Computed values

Q: What does RPBE give for Al₃Sc (L12, Cu3Au structure type), Σ5 (210)[001] symmetric tilt GB, Zn on Sc site (A = 1.12 nm² per solute) (remark: not checked against measurements; the solute relaxes over 1 Å off that site)?
A: The impurity segregation energy at the most favourable site with respect to a substitutional lattice site in bulk Al₃Sc (negative = exothermic) is -0.74 eV.

Task: estimate the DFT (r2SCAN) result for S substituting for Sc at the metastable form of the coincidence interface of Al3Sc(111) with N-terminated wurtzite AlN(000-1) (on the most open Sc position, 1 solute per 1.16 nm², 4:13 surface-cell ratio, 13.9° in-plane rotation, AlN under 3.2% and 3.2% strain) (remark: not checked against measurements; an idealized interface, with no sites tried inside the AlN; the clean interface may be only metastable; the solute relaxes over 1 Å off that site).
Answer: segregation energy from substitutional solution in the Al₃Sc bulk (negative when the solute is bound) -2.68 eV

Task: estimate the DFT (r2SCAN) result for Al_Sc at the Al₃Sc(111)/α-quartz SiO₂(0001) coincidence interface with O-terminated SiO₂ (substituting on the most open Sc site, one antisite atom per 0.87 nm², matched at 3:4 surface cells, rotated by 30°, SiO2 strained by 1.7% and 1.7%) (remark: not checked against measurements; an idealized interface, with no sites tried inside the SiO2; the partner has distorted; a lower structure may exist).
Answer: segregation energy from substitutional solution in the Al₃Sc bulk (negative when the solute is bound) -0.47 eV

Q: What does DFT (r2SCAN) give for copper on Al sites in the Al₃Sc(111) / Ta-terminated WC-type TaN(0001) coincidence interface (solute occupying an Al site 1.1 Å from the interface plane, one per 0.87 nm², surface cells matched 1:4, rotated by 0°, TaN strained -1.6% and -1.6%) (remark: not checked against measurements; an idealized interface, with no sites tried inside the TaN)?
A: The segregation energy from substitutional solution in the Al₃Sc bulk (negative when the solute is bound) is 0.75 eV.

Q: What does DFT (r2SCAN) give for P on the Sc site at the coincidence interface between Al₃Sc(111) and Ti-terminated TiN(111) (one solute per 0.87 nm² of interface, lattice-matched at 1:4 surface cells with a 0° twist, mismatch strain of -3.4% and -3.4% taken up by TiN) (remark: not checked against measurements; an idealized interface, with no sites tried inside the TiN)?
A: The impurity segregation energy at the most favourable site with respect to a substitutional lattice site in bulk Al₃Sc (negative = exothermic) is -2.00 eV.

Task: estimate the DFT (r2SCAN) result for S substituting for Al at the coincidence interface of Al3Sc(111) with Si-terminated 3C-SiC(111) (substituting on the most open Al site, one solute atom per 1.16 nm², matched at 4:13 surface cells, rotated by 13.9°, SiC strained by 4.1% and 4.1%) (remark: not checked against measurements; an idealized interface, with no sites tried inside the SiC).
Answer: segregation energy from substitutional solution in the Al₃Sc bulk (negative when the solute is bound) -1.09 eV

Task: estimate the r²SCAN+rVV10 result for P substituting for Sc at the coincidence interface of Al3Sc(111) with two sheets of graphene (0.87 nm² per solute atom, 3:16 coincidence of surface unit cells, 30° in-plane rotation, strain in graphene of 1.8% and 1.8%) (remark: not checked against measurements; an idealized interface, with no sites tried inside the graphene; the solute relaxes over 1 Å off that site).
Answer: impurity segregation energy at the most favourable site with respect to a substitutional lattice site in bulk Al₃Sc (negative = exothermic) -2.02 eV

Q: What does RPBE give for Sc incorporated on an interfacial Al lattice site in a commensurate Al₃Sc(111)/Ti(0001) heterostructure (antisite density one per 0.87 nm², 1:4 coincidence cell, 0° rotation, Ti strained by -1.6% and -1.6%) (remark: not checked against measurements; an idealized interface, with no sites tried inside the Ti)?
A: The impurity segregation energy at the most favourable site with respect to a substitutional lattice site in bulk Al₃Sc (negative = exothermic) is -0.08 eV.